Computed values

Q: What does GGA-PBE give for Ti3Co3Si2Ge (space group P-6)?
A: The density is 6.255 g/cm³, the mean nearest-neighbour (NN) spacing is 2.423 Å, the cell parameter a is 6.096 Å, the lattice parameter c is 3.705 Å, the average distance from Ge to its 9 nearest neighbors is 2.544 Å and the average distance from Si to its 9 nearest neighbors is 2.468 Å.

Q: What does GGA-PBEsol give for ordered Ti$_{0.75}$Zr$_{0.25}$O$_2$ (space group Amm2, orthorhombic)?
A: The density is 4.667 g/cm³, the mean nearest-neighbour (NN) spacing is 1.886 Å, the cell parameter a is 3.692 Å, the cell parameter along the b axis is 6.323 Å, the lattice parameter c is 11.06 Å and the average distance from Ti to its 8 nearest neighbors is 2.239 Å.

Task: estimate the DFT-LDA result for intermetallic Mg$_3$Sc (space group P6$_3$/mmc, hexagonal).
Answer: density 2.271 g/cm³, mean nearest-neighbour (NN) spacing 3.085 Å, cell parameter a 6.316 Å, lattice parameter c 4.989 Å, average distance from Sc to its 12 nearest neighbors 3.122 Å and average distance from Mg to its 12 nearest neighbors 3.125 Å

Task: estimate the GGA-PBEsol result for Nb2OSi (space group C2).
Answer: density 7.037 g/cm³, mean nearest-neighbour (NN) spacing 2.329 Å and average distance from Si to its 6 nearest neighbors 2.562 Å

Q: What does GGA-PBEsol give for MoW$_2$O$_9$ (molybdenum tungsten oxide) (space group P$\bar{3}$m1, trigonal)?
A: The density is 6.150 g/cm³, the mean nearest-neighbour (NN) spacing is 1.896 Å, the cell parameter a is 5.368 Å, the lattice parameter c is 6.574 Å, the average distance from W to its 6 nearest neighbors is 1.900 Å and the average distance from Mo to its 6 nearest neighbors is 1.894 Å.

Q: What does r²SCAN give for Tl2Al2P2SbAs (space group Pm)?
A: The density is 5.664 g/cm³, the mean nearest-neighbour (NN) spacing is 2.536 Å, the average distance from As to its 4 nearest neighbors is 2.596 Å and the average distance from Sb to its 4 nearest neighbors is 2.726 Å.

Task: estimate the GGA-PBE result for Na$_2$LiAg$_2$F$_5$ (sodium lithium silver fluoride) (space group Imm2, orthorhombic).
Answer: density 4.484 g/cm³, mean nearest-neighbour (NN) spacing 2.284 Å, cell parameter a 3.231 Å, cell parameter along the b axis 4.825 Å, lattice parameter c 17.28 Å and average distance from Na to its 6 nearest neighbors 2.379 Å

Q: What does GGA-PBE give for Sn3Ge (space group P-4m2)?
A: The density is 5.339 g/cm³, the mean nearest-neighbour (NN) spacing is 2.759 Å, the cell parameter a is 4.547 Å, the lattice parameter c is 6.449 Å, the average distance from Ge to its 4 nearest neighbors is 2.729 Å and the average distance from Sn to its 4 nearest neighbors is 2.808 Å.

Q: What does GGA-PBEsol give for Mn$_3$CoIr$_2$Ge$_6$ (manganese cobalt iridium germanide) (space group Cmmm, orthorhombic)?
A: The density is 9.508 g/cm³, the mean nearest-neighbour (NN) spacing is 2.466 Å, the cell parameter a is 5.265 Å, the cell parameter along the b axis is 8.760 Å, the lattice parameter c is 7.907 Å and the average distance from Co to its 10 nearest neighbors is 2.527 Å.

Q: What does GGA-PBEsol give for ordered Al$_{0.25}$In$_{0.75}$Sb$_{0.25}$As$_{0.75}$ (space group R3m, rhombohedral)?
A: The density is 5.263 g/cm³, the mean nearest-neighbour (NN) spacing is 2.571 Å, the cell parameter a is 8.609 Å, the lattice parameter c is 10.59 Å, the average distance from As to its 4 nearest neighbors is 2.613 Å and the average distance from Sb to its 4 nearest neighbors is 2.731 Å.

Task: estimate the GGA-PBE result for ordered MnCoAl$_{0.5}$In$_{1.5}$ (space group Fmmm, orthorhombic).
Answer: density 7.953 g/cm³, mean nearest-neighbour (NN) spacing 2.722 Å, cell parameter a 6.551 Å, cell parameter along the b axis 8.697 Å, lattice parameter c 8.783 Å and average distance from Al to its 8 nearest neighbors 2.731 Å

Q: What does GGA-PBEsol give for ordered CaHf$_{0.5}$Zr$_{0.5}$S$_3$ (space group Pmc2$_1$, orthorhombic)?
A: The density is 4.319 g/cm³, the mean nearest-neighbour (NN) spacing is 2.563 Å, the cell parameter a is 3.685 Å, the cell parameter along the b axis is 13.81 Å, the lattice parameter c is 8.191 Å and the average distance from Zr to its 6 nearest neighbors is 2.547 Å.

Task: estimate the GGA-PBEsol result for Sb3Al2GaP2As4 (space group Cm).
Answer: density 4.991 g/cm³, mean nearest-neighbour (NN) spacing 2.484 Å, cell parameter a 15.28 Å, cell parameter along the b axis 4.000 Å, lattice parameter c 9.720 Å and β angle of the conventional unit cell 107.7 degrees

Q: What does GGA-PBEsol give for Rb$_2$NiF$_6$ (rubidium nickel fluoride) (space group Fm$\bar{3}$m, cubic)?
A: The density is 3.859 g/cm³, the mean nearest-neighbour (NN) spacing is 2.055 Å, the cell parameter a is 8.394 Å and the average distance from Rb to its 12 nearest neighbors is 2.984 Å.
Experimentally, it has a = 8.44 Å (cubic).

Task: estimate the GGA-PBE result for ordered CdSe$_{0.5}$S$_{0.5}$ (space group P$\bar{4}$m2, tetragonal).
Answer: density 4.997 g/cm³, mean nearest-neighbour (NN) spacing 2.606 Å, average distance from S to its 4 nearest neighbors 2.585 Å and average distance from Se to its 4 nearest neighbors 2.669 Å

Q: What does GGA-PBE give for ordered Mg$_{0.5}$CdZn$_{0.5}$CoO$_3$ (space group Cm, monoclinic)?
A: The density is 5.388 g/cm³, the mean nearest-neighbour (NN) spacing is 2.010 Å, the cell parameter a is 12.29 Å, the cell parameter along the b axis is 3.365 Å, the lattice parameter c is 8.133 Å and the β angle of the conventional unit cell is 104.4 degrees.